Computed values

Within DFT (PBEsol), In2Al3GaP4As2 [C2] (remark: doubtful) is found to have a static dielectric constant of 13.
Within r²SCAN+D3(BJ), bromine at the chlorine position in Hg3As2Cl2 [P-1] (1 in 10) is found to have a substitution energy of 0.2 eV.
A neutral Cu interstitial in TiMoSeTe3 [P-1] (24-atom cell, from the pure elements) was studied in SevenNet-l3i5 (machine-learned potential) (remark: doubtful: it includes the strain energy of another functional's geometry), where its formation energy equals 0.6 eV.
Within DFT (PBEsol), FeCo8 [I4/mmm] is found to have an elastic constant C13 of 196.8 GPa, an elastic constant C33 of 324.1 GPa, an elastic constant C44 of 155.2 GPa, a largest spin moment on one atom of 2.585 μB, a Poisson's ratio (Hill average) of 0.302 and a longitudinal speed of sound in a polycrystal of 6.449 km/s.
Zr2NiAsP [P63/mmc] was studied in PBEsol+DMFT, where its largest lasting moment of a d shell in the paramagnet equals 0.033 μB and its largest instantaneous moment of a d shell equals 0.967 μB.
Within PBEsol+SOC, the Zn2Cr3O8(100) surface [C2/m] (9.5 Å film) is found to have an electron affinity of 5.2 eV.
Sn substituting for Ga in TiRhPdGa [I-4m2] (1 in 8) was studied in r2SCAN meta-GGA, where its lattice constant a equals 4.002 Å, its lattice constant c equals 7.280 Å, its mean distance from the doped site to its 12 nearest neighbours equals 2.804 Å and its change in volume per atom equals 1.402 %.
Iridium at the germanium position in Bi2Ge3O9 [P63/m] (1 in 6) was studied in DFT-LDA (remark: doubtful: it includes the strain energy of another functional's geometry), where its substitution energy equals 4.6 eV.